DFT results

| Crystal | Symmetry | Functional | Density of electronic states g(E) within roughly 0.2 eV on either side of the Fermi level [states/eV per atom] | Spin polarization near EF [%] | Largest on-site spin moment [μ_B] |
|---|---|---|---|---|---|
| NiCoHfSi2 | I-4m2 | PBE | 0.535 | 7.60 | 0.559 |